First-principles data

Crystal & Functional & Remark & Result \\
\hline
reaction RuCp2* → Ru(Cp)* + (Cp)* on Ru/Si-terminated CsCl-type RuSi(110) & harmonic transition-state theory on RPBE//rev-vdW-DF2 & the saddle is mainly another motion than the bond's breaking; the reactant is unbound in this method, so this means little & log10(kf/s⁻¹) at 200 °C -14.3; log10(kf/s⁻¹) at 300 °C -9.5; log10(kf/s⁻¹) at 400 °C -6.2 \\
elementary step CH3CH(CH)NC(CH3)N* + O* → CH3CH(C)NC(CH3)N* + OH* on Co(0001) & harmonic transition-state theory on rev-vdW-DF2 & this method missed its lab check on barriers & log10 of the site-normalized forward rate constant in s⁻¹ at unit coverages, 200 °C 0.0; log10 of the site-normalized forward rate constant in s⁻¹ at unit coverages, 300 °C 2.3; log10 of the site-normalized forward rate constant in s⁻¹ at unit coverages, 400 °C 4.0; common logarithm of the rate constant of the back reaction in s⁻¹ per site, at 300 °C and unit coverages 3.0 \\
dissociation step *SiCl2CH3 → *CH3 + *SiCl2 on the (111) facet of Ni & harmonic transition-state theory on optB88-vdW//rev-vdW-DF2 & the same calculation in rev-vdW-DF2 missed its lab check on barriers & log10(kf/s⁻¹) at 200 °C 4.2; log10(kf/s⁻¹) at 300 °C 5.6; log10(kf/s⁻¹) at 400 °C 6.6; common logarithm of the rate constant of the back reaction in s⁻¹ per site, at 300 °C and unit coverages 7.0 \\
elementary step Al(CH3)I2* → Al(CH3)I* + I* at the Al/Sc-terminated (111) surface of Al3Sc & harmonic transition-state theory on optB88-vdW//rev-vdW-DF2 & the same calculation in rev-vdW-DF2 missed its lab check on barriers & log10(kf/s⁻¹) at 200 °C 12.2; log10(kf/s⁻¹) at 300 °C 12.3; log10(kf/s⁻¹) at 400 °C 12.3; common logarithm of the rate constant of the back reaction in s⁻¹ per site, at 300 °C and unit coverages 10.9; common logarithm of the reaction probability per molecule striking the surface from the gas at 300 °C 0.0 \\
the reaction Ti(C6H6)2* → Ti(C6H6)* + C6H6* on Si-terminated TiSi(210) (axes b < c < a) & harmonic transition-state theory on optB88-vdW//rev-vdW-DF2 & the same calculation in rev-vdW-DF2 missed its lab check on barriers; DFT didn't follow the whole path & log10(kf/s⁻¹) at 200 °C 6.5; log10(kf/s⁻¹) at 300 °C 7.5; log10(kf/s⁻¹) at 400 °C 8.1; common logarithm of the rate constant of the back reaction in s⁻¹ per site, at 300 °C and unit coverages 0.6; common logarithm of the reaction probability per molecule striking the surface from the gas at 300 °C -0.3 \\
elementary step AlH2(CH2CHCH2)* → AlH(CH2CHCH2)* + H* at the Al/Ni-terminated (110) surface of NiAl & harmonic transition-state theory on RPBE//rev-vdW-DF2 & - & log10(kf/s⁻¹) at 200 °C 13.0; log10(kf/s⁻¹) at 300 °C 13.1; log10(kf/s⁻¹) at 400 °C 13.1; common logarithm of the rate constant of the back reaction in s⁻¹ per site, at 300 °C and unit coverages 10.4; common logarithm of the reaction probability per molecule striking the surface from the gas at 300 °C 0.0 \\
elementary step CH3CH(CH3)NCH* → CH3CH(CH2)NCH* + H* at the Al/Co-terminated (110) surface of CoAl & harmonic transition-state theory on rev-vdW-DF2 & this method missed its lab check on barriers & log10(kf/s⁻¹) at 200 °C 4.4; log10(kf/s⁻¹) at 300 °C 5.8; log10(kf/s⁻¹) at 400 °C 6.8; common logarithm of the rate constant of the back reaction in s⁻¹ per site, at 300 °C and unit coverages 4.0 \\
decomposition of surface-bound Ru(cyclo-C(CHCH3)CHCHCHCH) to adsorbed Ru and adsorbed cyclo-C(CHCH3)CHCHCHCH on ruthenium (0001) & harmonic transition-state theory on r²SCAN+rVV10//rev-vdW-DF2 & the same calculation in rev-vdW-DF2 missed its lab check on barriers; the barrier may be too low, as DFT didn't follow the whole path & log10(kf/s⁻¹) at 200 °C 8.0; log10(kf/s⁻¹) at 300 °C 8.9; log10(kf/s⁻¹) at 400 °C 9.5; common logarithm of the rate constant of the back reaction in s⁻¹ per site, at 300 °C and unit coverages 4.6 \\
cyclo[CH(SiI3)CHCHCHCH](a) → Cp(a) + SiI3(a) step on a CoSi2(111) slab with Si termination & harmonic transition-state theory on rev-vdW-DF2 & this method missed its lab check on barriers & log10(kf/s⁻¹) at 200 °C 3.5; log10(kf/s⁻¹) at 300 °C 5.4; log10(kf/s⁻¹) at 400 °C 6.8; common logarithm of the rate constant of the back reaction in s⁻¹ per site, at 300 °C and unit coverages -2.6; common logarithm of the reaction probability per molecule striking the surface from the gas at 300 °C -4.8 \\
reaction [CH3][N]1[SiH]2[N]([CH3])[C]12[CH3]* → cyclo[C(CH3)(NCH3)N(CH3)SiH]* on Ir(111) & harmonic transition-state theory on RPBE//rev-vdW-DF2 & a pose with a barely broken bond is lower; it probably has a faster way to split; further bonds break past the saddle & log10(kf/s⁻¹) at 200 °C 8.7; log10(kf/s⁻¹) at 300 °C 9.5; log10(kf/s⁻¹) at 400 °C 10.0 \\
splitting of adsorbed NH2 into adsorbed NH and one hydrogen adatom on the silicon-terminated (10-11) plane of hexagonal MoSi2 & harmonic transition-state theory on rev-vdW-DF2 & this method missed its lab check on barriers & log10(kf/s⁻¹) at 200 °C 1.0; log10(kf/s⁻¹) at 300 °C 3.2; log10(kf/s⁻¹) at 400 °C 4.7; common logarithm of the rate constant of the back reaction in s⁻¹ per site, at 300 °C and unit coverages 3.3 \\
elementary step CH3CHCH* → CH3CCH* + H* at the Co/Si-terminated (100) surface of CoSi & harmonic transition-state theory on r²SCAN+rVV10//rev-vdW-DF2 & the same calculation in rev-vdW-DF2 missed its lab check on barriers; a much lower path may exist; the slab's lower magnetic state isn't used & log10(kf/s⁻¹) at 200 °C 0.7; log10(kf/s⁻¹) at 300 °C 2.9; log10(kf/s⁻¹) at 400 °C 4.4; common logarithm of the rate constant of the back reaction in s⁻¹ per site, at 300 °C and unit coverages 8.9 \\
surface reaction CH3CH2C_ads → CH3CHC_ads + H_ads on single-crystal Pt(111) & harmonic transition-state theory on RPBE//rev-vdW-DF2 & - & log10(kf/s⁻¹) at 200 °C 1.2; log10(kf/s⁻¹) at 300 °C 3.3; log10(kf/s⁻¹) at 400 °C 4.7; common logarithm of the rate constant of the back reaction in s⁻¹ per site, at 300 °C and unit coverages 6.3 \\
cyclo[CH2CH2CHCHCH](ad) → HCp(ad) + H(ad) on NiSi2(111) (Si-terminated) & harmonic transition-state theory on RPBE//rev-vdW-DF2 & the barrier may be too low, as DFT didn't follow the whole path & log10(kf/s⁻¹) at 200 °C 4.5; log10(kf/s⁻¹) at 300 °C 6.2; log10(kf/s⁻¹) at 400 °C 7.4; common logarithm of the rate constant of the back reaction in s⁻¹ per site, at 300 °C and unit coverages 6.7 \\
conversion of Ta(CH3O)3(NH3)* to Ta(CH3OH)(CH3O)2(NH2)* on N-terminated ε-TaN(10-11) & harmonic transition-state theory on r²SCAN+rVV10//rev-vdW-DF2 & the same calculation in rev-vdW-DF2 missed its lab check on barriers; the barrier may be too low, as DFT didn't follow the whole path & log10(kf/s⁻¹) at 200 °C 0.4; log10(kf/s⁻¹) at 300 °C 2.8; log10(kf/s⁻¹) at 400 °C 4.4; log10 of the reverse rate constant in s⁻¹ at 300 °C 7.0 \\
reaction C2H6* → 2 CH3* on Si-terminated MnP-type RhSi(011) (axes b < a < c) & harmonic transition-state theory on optB88-vdW//rev-vdW-DF2 & the same calculation in rev-vdW-DF2 missed its lab check on barriers & log10(kf/s⁻¹) at 200 °C -10.3; log10(kf/s⁻¹) at 300 °C -6.2; log10(kf/s⁻¹) at 400 °C -3.3; common logarithm of the rate constant of the back reaction in s⁻¹ per site, at 300 °C and unit coverages -13.2; common logarithm of the reaction probability per molecule striking the surface from the gas at 300 °C -17.5 \\
C2H6(ads) → C2H5(ads) + H(ads) on Al-terminated γ-TiAl(110) & harmonic transition-state theory on RPBE//rev-vdW-DF2 & - & log10(kf/s⁻¹) at 200 °C -5.9; log10(kf/s⁻¹) at 300 °C -2.9; log10(kf/s⁻¹) at 400 °C -0.8; common logarithm of the reaction probability per molecule striking the surface from the gas at 300 °C -17.5 \\
loss of SiH from cyclo[CH(SiH)CHCHCHCH](a) to give Cp(a) + SiH(a) on δ-phase Ni2Si (Ni-terminated (100) surface, cell edges b < a < c) & harmonic transition-state theory on RPBE//rev-vdW-DF2 & - & log10(kf/s⁻¹) at 200 °C 7.2; log10(kf/s⁻¹) at 300 °C 8.4; log10(kf/s⁻¹) at 400 °C 9.2; common logarithm of the rate constant of the back reaction in s⁻¹ per site, at 300 °C and unit coverages 7.8 \\
elementary step CH2C(O)CHCHCHCH* + O* → CH2C(O)CHCCHCH* + OH* on Rh(111) & harmonic transition-state theory on rev-vdW-DF2 & this method missed its lab check on barriers & log10 of the site-normalized forward rate constant in s⁻¹ at unit coverages, 200 °C -0.9; log10 of the site-normalized forward rate constant in s⁻¹ at unit coverages, 300 °C 1.6; log10 of the site-normalized forward rate constant in s⁻¹ at unit coverages, 400 °C 3.4; common logarithm of the rate constant of the back reaction in s⁻¹ per site, at 300 °C and unit coverages 2.8 \\
dissociation of cyclo[C(CC)CCHCHCHCH]* into cyclo[CCCHCHCHCH]* and C2* on Mo(111) & harmonic transition-state theory on optB88-vdW//rev-vdW-DF2 & the same calculation in rev-vdW-DF2 missed its lab check on barriers & log10(kf/s⁻¹) at 200 °C 5.3; log10(kf/s⁻¹) at 300 °C 6.7; log10(kf/s⁻¹) at 400 °C 7.7; common logarithm of the rate constant of the back reaction in s⁻¹ per site, at 300 °C and unit coverages 1.9 \\
elementary step W(CH3)F5* + H* → WF5* + CH4* on W(110) & harmonic transition-state theory on RPBE//rev-vdW-DF2 & only an estimate, as no saddle converged & log10 of the site-normalized forward rate constant in s⁻¹ at unit coverages, 200 °C 13.0; log10 of the site-normalized forward rate constant in s⁻¹ at unit coverages, 300 °C 13.1; log10 of the site-normalized forward rate constant in s⁻¹ at unit coverages, 400 °C 13.1; common logarithm of the rate constant of the back reaction in s⁻¹ per site, at 300 °C and unit coverages -0.2 \\
dissociation of adsorbed SiH3F into SiH2F* and H* on Si-terminated C54 TiSi2(111) & harmonic transition-state theory on rev-vdW-DF2 & this method missed its lab check on barriers; DFT didn't follow the whole path; the saddle is mainly another motion than the bond's breaking & log10(kf/s⁻¹) at 200 °C 10.0; log10(kf/s⁻¹) at 300 °C 10.5; log10(kf/s⁻¹) at 400 °C 10.8; common logarithm of the rate constant of the back reaction in s⁻¹ per site, at 300 °C and unit coverages 8.9; common logarithm of the reaction probability per molecule striking the surface from the gas at 300 °C -1.5 \\
P2* → 2 P* on Si-terminated IrSi(011) (b < a < c setting) & harmonic transition-state theory on r²SCAN+rVV10//rev-vdW-DF2 & the same calculation in rev-vdW-DF2 missed its lab check on barriers & log10(kf/s⁻¹) at 200 °C 4.4; log10(kf/s⁻¹) at 300 °C 5.9; log10(kf/s⁻¹) at 400 °C 6.9; common logarithm of the rate constant of the back reaction in s⁻¹ per site, at 300 °C and unit coverages 6.9 \\
CH3O* dissociation into CH3* + O* on ScSi(010) (Sc/Si termination, c < a < b setting) & harmonic transition-state theory on RPBE//rev-vdW-DF2 & - & log10(kf/s⁻¹) at 200 °C -3.4; log10(kf/s⁻¹) at 300 °C -0.4; log10(kf/s⁻¹) at 400 °C 1.7 \\
loss of one H atom from adsorbed AlH3Cl to the surface, forming AlH2Cl* and H*, on Al-terminated RuAl(100) & harmonic transition-state theory on r²SCAN+rVV10//rev-vdW-DF2 & the same calculation in rev-vdW-DF2 missed its lab check on barriers & log10(kf/s⁻¹) at 200 °C 2.5; log10(kf/s⁻¹) at 300 °C 4.5; log10(kf/s⁻¹) at 400 °C 5.9; common logarithm of the rate constant of the back reaction in s⁻¹ per site, at 300 °C and unit coverages 9.5 \\
elementary step AlCl3I* + * → AlCl3* + I* on θ-CuAl2(001) with Al termination & harmonic transition-state theory on optB88-vdW//rev-vdW-DF2 & the same calculation in rev-vdW-DF2 missed its lab check on barriers & log10(kf/s⁻¹) at 200 °C 12.1; log10(kf/s⁻¹) at 300 °C 12.1; log10(kf/s⁻¹) at 400 °C 12.1; common logarithm of the rate constant of the back reaction in s⁻¹ per site, at 300 °C and unit coverages 10.4 \\
surface decomposition of SiH2I2* to SiHI2* + H* on the Si termination of tetragonal-phase WSi2(112) & harmonic transition-state theory on optB88-vdW//rev-vdW-DF2 & the same calculation in rev-vdW-DF2 missed its lab check on barriers & log10(kf/s⁻¹) at 200 °C 10.7; log10(kf/s⁻¹) at 300 °C 11.0; log10(kf/s⁻¹) at 400 °C 11.3; common logarithm of the rate constant of the back reaction in s⁻¹ per site, at 300 °C and unit coverages -0.2; common logarithm of the reaction probability per molecule striking the surface from the gas at 300 °C -0.3 \\
reaction Hf(N(CH3)2)(NH3)* → Hf(HN(CH3)2)(NH2)* on Hf/N-terminated HfN(100) & harmonic transition-state theory on rev-vdW-DF2 & this method missed its lab check on barriers; the program warned about an electronic state; further bonds break past the saddle & log10(kf/s⁻¹) at 200 °C 1.1; log10(kf/s⁻¹) at 300 °C 3.0; log10(kf/s⁻¹) at 400 °C 4.3; log10 of the reverse rate constant in s⁻¹ at 300 °C 2.7 \\
loss of one N atom from adsorbed CCN to the surface, forming C2* and N*, on Si-terminated NbSi2(10-12) & harmonic transition-state theory on r²SCAN+rVV10//rev-vdW-DF2 & the same calculation in rev-vdW-DF2 missed its lab check on barriers; the surface itself rearranges & log10(kf/s⁻¹) at 200 °C 1.2; log10(kf/s⁻¹) at 300 °C 3.4; log10(kf/s⁻¹) at 400 °C 4.9; common logarithm of the rate constant of the back reaction in s⁻¹ per site, at 300 °C and unit coverages 1.5 \\
MoO(NH3)Cl2* decomposition to MoO(NH3)Cl* + Cl* over Mo/N-terminated β-Mo2N(001) & harmonic transition-state theory on rev-vdW-DF2 & this method missed its lab check on barriers & log10(kf/s⁻¹) at 200 °C 12.6; log10(kf/s⁻¹) at 300 °C 12.6; log10(kf/s⁻¹) at 400 °C 12.6; common logarithm of the rate constant of the back reaction in s⁻¹ per site, at 300 °C and unit coverages 9.2 \\
SiCl3OCH3(ads) → CH3O(ads) + SiCl3(ads) on TaSi2(10-12) with Si termination & harmonic transition-state theory on r²SCAN+rVV10//rev-vdW-DF2 & the same calculation in rev-vdW-DF2 missed its lab check on barriers; DFT didn't follow the whole path & log10(kf/s⁻¹) at 200 °C 6.2; log10(kf/s⁻¹) at 300 °C 7.0; log10(kf/s⁻¹) at 400 °C 7.6; common logarithm of the rate constant of the back reaction in s⁻¹ per site, at 300 °C and unit coverages 0.5; common logarithm of the reaction probability per molecule striking the surface from the gas at 300 °C -5.8 \\
dissociation of adsorbed HBr into adsorbed Br and H on Al-terminated Al3Ti(110) & harmonic transition-state theory on rev-vdW-DF2 & this method missed its lab check on barriers & log10(kf/s⁻¹) at 200 °C 12.2; log10(kf/s⁻¹) at 300 °C 12.2; log10(kf/s⁻¹) at 400 °C 12.2; common logarithm of the rate constant of the back reaction in s⁻¹ per site, at 300 °C and unit coverages 1.0; common logarithm of the reaction probability per molecule striking the surface from the gas at 300 °C -0.2 \\